{"formula": "AgCrCsO4", "sg": "P1", "xc": "DFT (r2SCAN)", "density [g/cm³]": 4.31, "energy above the lowest-energy combination of other phases [meV atom⁻¹]": 35, "atomisation energy per atom [eV atom⁻¹]": 4.26}
{"formula": "β-sodium trioxovanadate(V)", "xc": "DFT (r2SCAN)", "density [g/cm³]": 2.96, "energy above the lowest-energy combination of other phases [meV atom⁻¹]": 10, "atomisation energy per atom [eV atom⁻¹]": 5.35, "measured": "density = 2.92 g/cm³ (β, metamunirite, calculated from unit cell, X-ray)"}
{"formula": "Mn3O6Sb2", "sg": "P1", "xc": "r2SCAN+U", "density [g/cm³]": 4.39}
{"formula": "Cu2MgTiO4", "sg": "Pnnm", "case": "no spin", "xc": "DFT (r2SCAN)", "density [g/cm³]": 4.84, "atomisation energy per atom [eV atom⁻¹]": 5.39}
{"formula": "BiPd6Pm", "sg": "Fm-3m", "xc": "DFT (r2SCAN)", "density [g/cm³]": 11.77, "energy above the lowest-energy combination of other phases [meV atom⁻¹]": 29, "N(EF) [per eV per atom]": 0.39}
{"formula": "layered LiO2Rh", "sg": "R-3m", "xc": "r2SCAN+rVV10", "density [g/cm³]": 6.35, "atomisation energy per atom [eV atom⁻¹]": 4.74}
{"formula": "Au2GdSn", "sg": "Fm-3m", "xc": "DFT (r2SCAN)", "density [g/cm³]": 12.77, "energy above the lowest-energy combination of other phases [meV atom⁻¹]": 35, "atomisation energy per atom [eV atom⁻¹]": 4.21, "N(EF) [per eV per atom]": 0.33}
{"formula": "lithium cobalt arsenate", "sg": "I-42d", "xc": "r2SCAN+U", "density [g/cm³]": 4.88, "energy above the lowest-energy combination of other phases [meV atom⁻¹]": 28}
{"formula": "hexagonal yttria", "sg": "P-3m1", "xc": "r2SCAN+rVV10", "density [g/cm³]": 5.59, "energy above the lowest-energy combination of other phases [meV atom⁻¹]": 41, "atomisation energy per atom [eV atom⁻¹]": 7.33, "measured": "Y2O3 (Ia-3): cohesive energy = 7.257 eV per atom (heats of formation); Y2O3 (cubic, Ia-3): density = 5.03 g/cm³ (theoretical density)"}
{"formula": "LiCrGeO4", "sg": "P-4m2", "xc": "r2SCAN+U", "density [g/cm³]": 4.69, "measured": "LiCrGeO4 (spinel, Fd-3m): density = 4.72 g/cm³ (X-ray density)"}
{"formula": "Ba2BeWO6", "sg": "Fm-3m", "xc": "DFT (r2SCAN)", "density [g/cm³]": 7.60, "atomisation energy per atom [eV atom⁻¹]": 6.02}
{"formula": "B2CoMg2Rh5", "sg": "P4/mbm", "xc": "DFT (r2SCAN)", "density [g/cm³]": 8.50, "energy above the lowest-energy combination of other phases [meV atom⁻¹]": -48, "atomisation energy per atom [eV atom⁻¹]": 5.29, "N(EF) [per eV per atom]": 0.43}
{"formula": "PdTa2Se5", "sg": "C2/m", "xc": "DFT (r2SCAN)", "density [g/cm³]": 8.21, "energy above the lowest-energy combination of other phases [meV atom⁻¹]": 19, "atomisation energy per atom [eV atom⁻¹]": 4.89, "N(EF) [per eV per atom]": 0.34}
{"formula": "B2 AgCd", "xc": "DFT (r2SCAN)", "density [g/cm³]": 9.78, "energy above the lowest-energy combination of other phases [meV atom⁻¹]": -5, "atomisation energy per atom [eV atom⁻¹]": 2.03, "N(EF) [per eV per atom]": 0.25}
{"formula": "Pb2PtO4", "sg": "Pbam", "xc": "DFT (r2SCAN)", "density [g/cm³]": 9.67, "atomisation energy per atom [eV atom⁻¹]": 4.26}
{"formula": "F6HgK2Pd", "sg": "P2_1/c", "xc": "DFT (r2SCAN)", "density [g/cm³]": 5.11, "energy above the lowest-energy combination of other phases [meV atom⁻¹]": 23, "atomisation energy per atom [eV atom⁻¹]": 3.29}
{"formula": "B2Rh6SnY", "sg": "Fm-3m", "xc": "DFT (r2SCAN)", "density [g/cm³]": 9.90, "atomisation energy per atom [eV atom⁻¹]": 5.85, "N(EF) [per eV per atom]": 0.64}
{"formula": "F4MnTl", "sg": "C2/c", "xc": "r2SCAN+U", "density [g/cm³]": 6.14, "energy above the lowest-energy combination of other phases [meV atom⁻¹]": -38}
{"formula": "BiNa6Sb", "sg": "P-6m2", "xc": "DFT-PBE", "density [g/cm³]": 3.17, "energy above the lowest-energy combination of other phases [meV atom⁻¹]": 1, "atomisation energy per atom [eV atom⁻¹]": 1.88, "N(EF) [per eV per atom]": 0.004}
{"formula": "ReMn6Ir6", "sg": "I4/mmm", "xc": "DFT (r2SCAN)", "density [g/cm³]": 15.37, "energy above the lowest-energy combination of other phases [meV atom⁻¹]": 31, "atomisation energy per atom [eV atom⁻¹]": 5.77, "N(EF) [per eV per atom]": 0.55}
{"formula": "Sc2Cu2Be15", "sg": "C2/m", "xc": "DFT-PBE", "density [g/cm³]": 3.09, "energy above the lowest-energy combination of other phases [meV atom⁻¹]": 22, "atomisation energy per atom [eV atom⁻¹]": 3.91, "N(EF) [per eV per atom]": 0.31}
{"formula": "BaTcSbF", "sg": "P4/nmm", "xc": "DFT (r2SCAN)", "density [g/cm³]": 6.74, "energy above the lowest-energy combination of other phases [meV atom⁻¹]": 126, "atomisation energy per atom [eV atom⁻¹]": 4.72, "N(EF) [per eV per atom]": 0.31}
{"formula": "Au2HgP2", "sg": "Cmcm", "xc": "DFT (r2SCAN)", "density [g/cm³]": 10.37, "energy above the lowest-energy combination of other phases [meV atom⁻¹]": -87, "atomisation energy per atom [eV atom⁻¹]": 3.02, "N(EF) [per eV per atom]": 0.01}
{"formula": "YCo4B4", "sg": "P42/n", "xc": "DFT (r2SCAN)", "density [g/cm³]": 6.79, "energy above the lowest-energy combination of other phases [meV atom⁻¹]": -21, "atomisation energy per atom [eV atom⁻¹]": 5.75, "N(EF) [per eV per atom]": 0.35}
{"formula": "SrBeSiO4", "sg": "I-4", "xc": "DFT (r2SCAN)", "density [g/cm³]": 3.57, "energy above the lowest-energy combination of other phases [meV atom⁻¹]": 3, "atomisation energy per atom [eV atom⁻¹]": 6.27}
{"formula": "MgSiF6", "sg": "P21/c", "xc": "DFT (r2SCAN)", "density [g/cm³]": 3.04, "energy above the lowest-energy combination of other phases [meV atom⁻¹]": -59, "atomisation energy per atom [eV atom⁻¹]": 5.07}
{"formula": "N6NbReY2", "sg": "R3", "xc": "DFT (r2SCAN)", "density [g/cm³]": 7.22, "atomisation energy per atom [eV atom⁻¹]": 6.21}
{"formula": "BiCaK", "sg": "P4/nmm", "xc": "optB86b-vdW", "density [g/cm³]": 4.02, "energy above the lowest-energy combination of other phases [meV atom⁻¹]": -47}
{"formula": "Re3RuTi4", "sg": "Im-3m", "xc": "DFT-PBE", "density [g/cm³]": 11.76, "energy above the lowest-energy combination of other phases [meV atom⁻¹]": 0, "atomisation energy per atom [eV atom⁻¹]": 6.90, "N(EF) [per eV per atom]": 0.61}
{"formula": "AuCs3Ge4", "sg": "Pmmn", "xc": "r2SCAN+rVV10", "density [g/cm³]": 5.18, "energy above the lowest-energy combination of other phases [meV atom⁻¹]": -48, "atomisation energy per atom [eV atom⁻¹]": 3.14}
{"formula": "CsMn3S4", "sg": "P2", "xc": "DFT (r2SCAN)", "density [g/cm³]": 3.03, "energy above the lowest-energy combination of other phases [meV atom⁻¹]": 78, "atomisation energy per atom [eV atom⁻¹]": 3.88, "N(EF) [per eV per atom]": 0.43}
{"formula": "KMo3Se3", "sg": "P6_3/m", "xc": "DFT (r2SCAN)", "density [g/cm³]": 5.70, "energy above the lowest-energy combination of other phases [meV atom⁻¹]": -113, "atomisation energy per atom [eV atom⁻¹]": 4.46}